First-principles data

- PdTe (R-3m), neutral Hᵢ, 28-atom simulation cell, Te-rich chemical potentials: rVV10 formation energy E_f 1.16 eV
- AgSc₅Se₈ (F-43m): N12 orientationally averaged effective hole mass (harmonic average) 0.645 m_e
- HgS (P4₂/mnm), (110) face, 12.7 Å thick film: DFT (r2SCAN) ionization potential 5.89 eV [experimental value: HgS (phase not stated): ionisation energy 5.9 eV (photoelectric threshold)]
- Cu₃Ge (Pm-3m), (311) face, 11.0 Å thick film: DFT (LDA) (remark: doubtful: it includes the strain energy of another functional's geometry) surface energy per unit area 1.68 J/m²
- SrCuSF (P4/nmm), (100) surface, 9.7 Å film: HISS ionization potential 4.79 eV
- Zr₈CN₇ (P4/mmm), neutral V_N (site 1 of 4), supercell size: 32 atoms, reference: pure elements: DFT-PBEsol formation energy E_f 3.60 eV
- AuRbSeS₂ (C2/c), (010) face, 12.4 Å thick film: r2SCAN+D4 surface energy per unit area 0.16 J/m²
- Cd₄SnSeTe₄ (Fmmm): DFT (r2SCAN) average volume per atom 27.9 A^3/atom
- Cu₇Co₇Ru₂ (P3m1), Ir_Co (site 5 of 7), 14.3% Ir doping: optB88-vdW mean density of states in a window of roughly ±0.4 eV centred on E_F 0.853 states/eV per atom, spin polarisation in the vicinity of the Fermi level -31.72 %, net spin magnetic moment per cell 8.95 μ_B, largest single-site spin moment (m_max) 1.646 μ_B
- Ni₃Mg₂P (P6₃/mmc), (10-10) face, 12.7 Å thick film: DFT-PBEsol mean density of states in a window of roughly ±0.2 eV centred on E_F 0.599 states/eV per atom
- Al₄GaAs₂Sb₃ (I-4m2), (100) face, 4.2 Å thick film: hybrid DFT (HSE06) theoretical minimum vertical band gap 1.742 eV
- Cu₇Pt₃ (C2/m), (010) face, 3.7 Å thick film: DFT (r2SCAN) average nearest-neighbor distance 2.439 angstrom, separation of the film's two opposite outermost atomic planes 2.614 angstrom, minimum interatomic distance 2.385 angstrom
- RuCoP₂ (P2₁/m), (001) face, 17.3 Å thick film: hybrid DFT (HSE06) (remark: doubtful: it includes the strain energy of another functional's geometry) surface energy per unit area 1.83 J/m²
- CuGeAsS (R3m), (11-20) face, 5.7 Å thick film: r2SCAN+SOC mean density of states in a window of roughly ±0.2 eV centred on E_F 0.354 states/eV per atom
- TiMn2Al (P4/mmm): PBEsol+DMFT largest screened d-shell local moment in the paramagnetic phase 1.652 μ_B, instantaneous d-shell moment (maximum over sites) 2.480 μ_B
- Zn₃La₂Ba (P4/mmm), (110) face, 8.0 Å thick film: optB88-vdW vacuum work function 1.84 eV
- Tl2PdBr4 (P4/mmm), neutral Tl-on-Pd antisite, 28-atom cell: r2SCAN0 theoretical energy gap between occupied and unoccupied states 1.610 eV, net spin magnetic moment per cell 1 μ_B, largest single-site spin moment (m_max) 0.259 μ_B
- Br4I3Cl (Imm2): r2SCAN+D3(BJ) effective mass of electrons 0.86 m_e
- ordered NiGe₀.₂₅Si₀.₇₅ (Pmn2₁): SevenNet-l3i5 (machine-learned potential) (remark: without LO-TO splitting) highest phonon wavenumber at q = 0 (without LO–TO splitting) 368 1/cm
- GaCr₂Ti₂S₈ (Imm2), Se_S (next to 2 Cr, 1 Ga and 1 Ti), sublattice concentration 1/16: DFT-PBEsol energy of substitution 0.43 eV
- AlGa₄AsSb₄ (Cm), (010) face, 6.4 Å thick film: DFT (r2SCAN) surface energy per unit area 0.61 J/m²
- Y₅LaSb₆ (C2/m): PET-MAD-S 1.6 (machine-learned potential) lowest ω_opt(Γ) (< 0 if imaginary) 57.28 1/cm
- Pt₅S₂Se₃Te₅ (P3m1): HSE06+D3(BJ) mean density of states in a window of roughly ±0.4 eV centred on E_F 0.233 states/eV per atom
- Ba4Ta2O9 (P63/m), Ge substituting for Ta, 1 in 4: DFT (r2SCAN) net spin magnetic moment per cell 1 μ_B, largest single-site spin moment (m_max) 0.230 μ_B